| Crystal | System | Functional | Remark | BDE(0 K) [eV] |
|---|---|---|---|---|
| gas-phase dissociation GeCl3(OiPr) → GeCl3 + OiPr | - | B2GP-PLYP-D3(BJ)//ωB97X-D3(BJ) | not checked against measurements | 3.82 |
| gas-phase dissociation n-C3F7 → CF3CF2CF + F | parent molecule: heptafluoropropyl radical | r²SCAN-D4//ωB97X-D3(BJ) | not checked against measurements | 5.15 |
| gas-phase diatomic ScH dissociating to Sc + H | - | r²SCAN-D4//ωB97X-D3(BJ) | not checked against measurements; a ground state's spin is unsure | 2.57 |
| gas-phase dissociation SbCl2(OMe) → SbCl(OMe) + Cl | - | B2GP-PLYP-D3(BJ)//ωB97X-D3(BJ) | not checked against measurements | 3.53 |